the gas-phase dissociative electron attachment e⁻ + Lu(OH)3 → Lu(OH)2 + OH⁻ | B2GP-PLYP-D3(BJ)//ωB97X-D3(BJ) (remark: not checked against measurements) | thermochemical threshold energy at 0 K: 3.38 eV
non-crystalline In-Zn oxide of metal composition In:Zn = 1:1, Zn atom (neighbours O at 1.97, 1.99, 2.04 and 2.11 Å; nearest metal In at 3.13 Å; 3.66 Å from the defect) at an O vacancy (charge +2; the missing O was bonded to 3 In; nearest metals In at 1.9 Å, In at 2.1 Å, In at 2.6 Å, Zn at 2.9 Å and Zn at 3.3 Å) | r²SCAN (remark: such values missed their lab check; a learned potential made the glass) | quadrupole coupling C_Q of ⁶⁷Zn: 17.9 MHz | field-gradient asymmetry η: 0.77